intermetallic NiPt3Cu12 (Im-3m, no. 229) | BEEF-vdW (remark: doubtful: it includes the strain energy of another functional's geometry) | ΔH_mix relative to PtCu3 (Pm-3m) and NiCu3 (Pm-3m) 4.528 meV/atom
cesium copper sulfide CsCu3S2 (P-3m1, no. 164), neutral copper antisite on the sulfur site (Cu_{S}), 36-atom cell, from the pure elements | r2SCAN+rVV10 | defect formation energy 4.95 eV
intermetallic Mg5Y (R32, no. 155), neutral carbon at an interstitial site (C_{i}), 24-atom cell | optB88-vdW | DOS near E_F (about ±0.4 eV) 0.591 states/eV per atom
GaAl5P2As4 (P3m1, no. 156), neutral gallium antisite on the aluminum site (Ga_{Al}) (site 5 of 5), 48-atom cell, from the pure elements | r2SCAN | defect formation energy 0.45 eV
L12 titanium trialuminide, (111) facet, 11.4 Å film | OFR2 | surface formation energy 1.06 J/m²
barium hafnium manganese oxide Ba3Hf2MnO9 (P-3m1, no. 164), neutral barium vacancy (V_{Ba}) (site 2 of 2), 30-atom cell | PBEsol | average outward displacement of the defect's nearest neighbors 0.026 Å | maximum atomic displacement in the host lattice 0.123 Å
magnesium molybdenum fluoride MgMoF5 (C2/c, no. 15), neutral magnesium vacancy (V_{Mg}), 28-atom cell | HSE06 (remark: not the ground state) | calculated largest energy gap near the Fermi level 1.600 eV | calculated energy gap between occupied and unoccupied states 0.137 eV | net μ_spin per cell 10 μ_B | highest spin moment of any atom 1.719 μ_B
intermetallic CaMgY2, film, in (110) orientation,, about 8 Å thick (on the ordered crystal's own axes), with Na for the outermost Ca | EV93 | DOS near E_F (about ±0.2 eV) 1.338 states/eV per atom
intermetallic Pt3NiCuAl7 (Amm2, no. 38) | r2SCAN | unit cell dimension a 4.104 Å | length of lattice vector b 8.233 Å | unit-cell edge length c 11.69 Å
Mg8Au2Cu4AlGa (P2/m) | HISS | calculated band gap E_g 0.00 eV
intermetallic Ti2V3Fe (R-3m, no. 166), neutral titanium vacancy (Vac_{Ti}), 24-atom cell, from the pure elements | PET-OMat-S (machine-learned potential) | defect formation energy 3.98 eV
intermetallic Ca2Rh4InGa3 (P-4m2, no. 115), neutral indium antisite on the rhodium site (In_{Rh}) (site 1 of 3), 30-atom cell | HSE06 | DOS near E_F (about ±0.4 eV) 0.342 states/eV per atom
Al6C3N2 (R-3m, no. 166), phosphorus substitutional on carbon (P_{C}) (4-fold site), 1 in 12 | GAM | energy of substitution 0.56 eV
W (Pm-3n), Ni substituting for W (12-fold site), 1 in 32 | MS2 | DOS near E_F (about ±0.4 eV) 0.469 states/eV per atom
intermetallic Hf6CuZn5 (C2/m, no. 12), gallium substitutional on zinc (Ga_{Zn}) (site 1 of 3), 1 in 10 | r2SCAN+SOC (remark: doubtful: it includes the strain energy of another functional's geometry) | energy of substitution -0.63 eV
SrTeH2F4 (P-1) | r2SCAN | V/N 22.0 Å3/atom